Calculated properties

r2SCAN meta-GGA predicts that rhombohedral NaMgGa(SO$_{4}$)$_{3}$ (R3c) has a mean Bader basin volume (Na) of 9.2 Å³, a mean Bader basin volume (Mg) of 4.4 Å³, a mean Bader basin volume (Ga) of 6.9 Å³, a mean Bader basin volume (S) of 3.4 Å³ and a mean Bader basin volume (O) of 15.8 Å³.